* Fe6CoPtNi4 (Cm), neutral platinum on the nickel site (Pt(Ni)) (site 3 of 4), 36-atom cell: DFT-PBEsol electronic density of states near the Fermi level (within about 0.4 eV) 0.991 states/eV per atom, spin polarization P close to the Fermi level -16.43 %, total spin magnetic moment of the cell 58.5 Bohr magnetons, maximum atom-resolved spin moment 2.643 Bohr magnetons
* Zr2Pd9Ge (P4/mmm), neutral zirconium on the palladium site (Zr(Pd)) (site 4 of 4), 24-atom cell, from the pure elements: rev-vdW-DF2 (remark: doubtful: it includes the strain energy of another functional's geometry) ΔE_f 0.49 eV
* MgAl2O4 spinel (Fd-3m): DD-RSH-CAM calculated maximum bandgap in the neighbourhood of the Fermi energy 9.470 eV, calculated HOMO-LUMO energy gap ΔE_HL 9.470 eV
* Ba3SrNb2O9 (P-3m1), substitutional arsenic impurity at the niobium site (As(Nb)), 1 in 4: DFT-HSE06 cell length a 5.887 Å, lattice parameter c 7.548 Å, ⟨d_NN⟩ (dopant site, 3-fold coordination) 1.777 Å, atomic volume change ΔΩ/Ω_0 -3.358 %
* ScHf2Pt2 (P4/mbm), neutral missing platinum atom (V(Pt)), 30-atom cell: HISS electronic density of states near the Fermi level (within about 0.4 eV) 0.713 states/eV per atom
* Ga5AlAs2Sb4 (Pm): PBEsol+D3 (remark: doubtful: it includes the strain energy of another functional's geometry) E_f -0.18 eV per atom
* K2IrO4 (C2/m): DFT-PBEsol B_0 62 GPa
* Zr8Ge2C3N3 (P-3m1), neutral C-on-N antisite (site 2 of 2), 48-atom cell: DFT-r2SCAN average displacement of first-nearest-neighbor atoms away from the defect site 0.002 Å, max. displacement of host atoms 0.043 Å
* Y3Pt2AgIn3 (P-62m), (10-10) surface plane, 13.3 Å film: DFT-HSE06 electronic density of states near the Fermi level (within about 0.2 eV) 0.501 states/eV per atom
* TiNb2Mo3 (P4/mmm), (110) surface, 9.0 Å film: r2SCAN+SOC (remark: doubtful: it includes the strain energy of another functional's geometry) surface energy σ 2.51 J/m^2
* MgZr3Pt2PdAl2 (Amm2): BEEF-vdW electronic density of states near the Fermi level (within about 0.2 eV) 0.579 states/eV per atom
* Mg2La2Sb2N (I4/mmm), (100) surface plane, 9.1 Å film: DFT (LDA) electronic density of states near the Fermi level (within about 0.2 eV) 0.392 states/eV per atom